Computed values

PBEsol run on Sc4Ag2ZnGa (space group R-3m, #166), (11-20) slab, 9.5 Å slab finished: surface energy per unit area = 1.35 J m⁻²
HSE06 run on Cd4HgS4Se (space group Cm, #8), (010) slab, 8.3 Å slab finished: surface energy per unit area = 0.33 J m⁻²
SevenNet-0 (machine-learned potential) run on MgVN2 (space group R-3m, #166), (11-20) slab, 4.3 Å slab finished: surface energy per unit area = 1.65 J m⁻²
LDA run on KO3Br (space group R3m, #160), (11-20) slab, 8.9 Å slab finished: surface energy per unit area = 0.31 J m⁻²